Calculated properties

With DFT-HSE06, we obtain for TlAlTe2 (P21/c, No. 14) a calculated band-gap energy of 1.96 eV.

With DFT-HSE06, we obtain for Cs2AgAuCl6 (Fm-3m) a calculated band-gap energy of 0.00 eV.

Calculations on LiFe2OsO6 (R3) with DFT-HSE06 yield a calculated band-gap energy of 2.17 eV.

Calculations on RbMg8Se8Br (Amm2, No. 38) with r2SCANh yield a calculated band-gap energy of 3.85 eV.

Calculations on Li2CdCl4 (P21/m, No. 11) with r2SCAN+rVV10 yield a calculated band-gap energy of 4.59 eV.

With DFT-HSE06, we obtain for LiClO3 (P1) a calculated band-gap energy of 5.14 eV.

With DFT-HSE06, we obtain for KTlI2 (R-3m, No. 166) a calculated band-gap energy of 3.82 eV.

Calculations on GaTeCl (Pnnm, No. 58) with DFT-HSE06 yield a calculated band-gap energy of 3.05 eV.

Calculations on K5Te3 (I4/m, No. 87) with DFT-HSE06 yield a calculated band-gap energy of 0.85 eV.

Calculations on Ba2Ca(BO3)2 (C2/m) with DFT-HSE06 yield a calculated band-gap energy of 6.37 eV.

With DFT-HSE06, we obtain for InRhI6 (R-3, No. 148) a calculated band-gap energy of 1.04 eV.

With DFT-HSE06, we obtain for EuMg2FeH8 (P-3m1, No. 164) a calculated band-gap energy of 1.63 eV.

Calculations on HfSnO4 (P2/c, No. 13) with r2SCANh yield a calculated band-gap energy of 5.13 eV.

Calculations on Sb4Si3S12 (R3) with DFT-r2SCAN yield a calculated band-gap energy of 2.37 eV.

Calculations on Y2Rh3Sn5 (Ibam, No. 72) with DFT-r2SCAN yield a calculated band-gap energy of 0.00 eV. Measurements on Y2Rh3Sn5 (Cmc21) find a band gap of 0 eV (metallic, no gap).

With DFT-HSE06, we obtain for K4PdTeSe4 (Pmmm, No. 47) a calculated band-gap energy of 1.00 eV.